First-principles data

[PET-OMat-S (machine-learned potential)] Pt₂S₂TeSe, freestanding sheet (remark: doubtful: the cell and its end members may not have kept one structure): mixing enthalpy ΔH_mix with respect to PtSSe and PtSTe in the same 2D structure = -0.156 meV atom⁻¹
[LDA+SOC] Pt₃S₃Te₂Se, freestanding sheet (remark: doubtful: it includes the strain energy of another functional's geometry): mixing enthalpy ΔH_mix with respect to PtSSe and PtSTe in the same 2D structure = -1.395 meV atom⁻¹